Formula & System & Functional & Remark & Result \\
\hline
the gas-phase dissociative ionization e⁻ + Ir(CO)2 → Ir(CO)⁺ + CO + 2 e⁻ & - & CCSD(T)//ωB97X-D3(BJ) & not checked against measurements & thermochemical threshold at 0 K 10.60 eV \\
thermal ALD of WSi2 on Si-terminated tetragonal WSi2(112) using WOF4, SiHCl3 and H2 in sequence & doses: 10 Pa for 2 s then 100 Pa for 10 s then 100 Pa for 10 s, with 5 s purges & a mean-field microkinetic model on rev-vdW-DF2 (worse than guessing on published processes) & this model missed its lab check; some by-products' volatility is assumed; saturation is unsure, as dense layers rebuild the surface; no growth of WSi2, with solid SiO2 favoured; that may be false, as this functional puts deposition too far uphill & net number of Si atoms deposited per unit area per cycle at 100 °C 0.00 atoms/nm²; net number of W atoms deposited per unit area per cycle at 100 °C 0.00 atoms/nm² \\